DFT results

r2SCAN predicts that Cr1 S2 Sb1 (R-3m, #166) has a N(EF) including spin-orbit coupling of 0.15 per eV per atom.
r2SCAN gives CeCdTl (P63/mmc) a N(EF) including spin-orbit coupling of 0.53 per eV per atom.
r2SCAN+rVV10 gives Ag1 Br6 Re1 (R-3, #148) a N(EF) including spin-orbit coupling of 0.34 per eV per atom.
r2SCAN gives Ga1 Hf1 Sn1 (Cmcm, #63) a N(EF) including spin-orbit coupling of 0.45 per eV per atom.